Computed values

amorphous form of Ga2O3, O atom (bonded to 3 Ga; 2.66 Å from the defect) at an O vacancy with one H 2.4 Å away (charge -1; as H on metal; the missing O was bonded to 4 Ga; the metals nearest to the vacant site are Ga at 1.2 Å, Ga at 1.5 Å, Ga at 3.2 Å, Ga at 3.4 Å and Ga at 3.4 Å); HSE06 on r2SCAN geometries (remark: such values missed their lab check; a learned potential made the glass; metals trap two of the electrons); nuclear quadrupole coupling constant C_Q of ¹⁷O 6.34 MHz
amorphous 5:1:6 indium-gallium-zinc oxide, O atom (bonded to 1 In and 3 Zn; 3.49 Å from the defect) at interstitial H (charge -1; as a hydroxyl; nearest metals Ga at 2.4 Å, In at 2.5 Å, Ga at 2.5 Å, Zn at 2.6 Å and Zn at 2.6 Å); HSE06 on r2SCAN geometries (remark: such values missed their lab check; a learned potential made the glass; it may ionize in a larger cell; metals trap two of the electrons, and in HSE06 such forms are almost never as stable as charge +1; includes a lasting rearrangement of the glass); nuclear quadrupole coupling constant C_Q of ¹⁷O -4.82 MHz